Computed values

formula  space group  case  functional  remark  result
tetragonal Co2Pt3Cu  P4/mmm, no. 123  (101) facet, 5.2 Å film  AM05  -  magnetization M 0.83 μB per atom
monoclinic Sn3Ge2  C2, no. 5  -  HSE06 hybrid DFT  -  density of states within about 0.4 eV of the Fermi energy 0.044 states/eV per atom
double perovskite strontium aluminum tantalate  Fm-3m, no. 225  Ca-on-Sr substitution (CaSr), 1 in 8  optB88-vdW  doubtful: it includes the strain energy of another functional's geometry  substitution energy 0.43 eV
tetragonal Sr3Au2Sn  P4/mmm, no. 123  (101) facet, 3.6 Å film  DFT (PBEsol)  -  work function Φ 2.86 eV
rhombohedral AlCl3 (aluminum chloride)  R-3, no. 148  freestanding sheet, 2 layers  rev-vdW-DF2  -  CBM depth below vacuum 2.51 eV
TaNiSi  R-3m  (11-20) surface, 7.7 Å film  DFT (PBEsol)  -  γ_surf 2.29 J/m2
rhombohedral CoNiCu2  R3m, no. 160  (11-20) facet, 5.0 Å film  r2SCAN meta-GGA  -  γ_surf 2.19 J/m2
monoclinic La2GaAl2Si3  Pm, no. 6  -  DFT (PBEsol)  doubtful  ΔH_mix relative to La2GaAl5 (Amm2) and La2GaSi5 (Amm2) -22.72 meV atom⁻¹
orthorhombic Sc2InAl2N5  Imm2, no. 44  (010) facet, 8.8 Å film  DFT (PBEsol)  -  γ_surf 1.06 J/m2
rhombohedral NiGaO3  R-3, no. 148  (100) facet, 8.2 Å film  DFT (PBEsol)  -  highest spin moment of any atom 0.762 μ_B
Hf5Cr3Zn4N4  Cm  -  DFT (PBEsol)  -  density of states within about 0.4 eV of the Fermi energy 0.589 states/eV per atom; spin polarisation in the vicinity of the Fermi level 10.62 %; highest spin moment of any atom 1.182 μ_B
orthorhombic Cu3AgO4  Fmmm, no. 69  -  r2SCAN meta-GGA  -  bulk modulus 150 GPa